1. La$_{3}$CuMn$_{4}$O$_{12}$ [No. 155]: r²SCAN+U maximum local moment m$_{max}$ 3.29 μB, net magnetization 0.72 T, absolute spin polarisation at the Fermi level 100 %, energy of the lowest non-ferromagnetic order relative to the ferromagnetic state 53 meV per magnetic atom
2. NaLa6OsI12 [R-3]: r²SCAN+rVV10 maximum local moment m$_{max}$ 0.16 μB, net magnetization 0.00 T
3. Gd$_{2}$OCl$_{4}$ [No. 11]: r²SCAN+rVV10 maximum local moment m$_{max}$ 6.90 μB, net magnetization 0.00 T, energy of the lowest non-ferromagnetic order relative to the ferromagnetic state -2 meV per magnetic atom
4. NaCr$_{2}$F$_{6}$ [No. 15]: r²SCAN maximum local moment m$_{max}$ 3.09 μB, net magnetization 0.76 T, energy of the lowest non-ferromagnetic order relative to the ferromagnetic state 2.7 meV per magnetic atom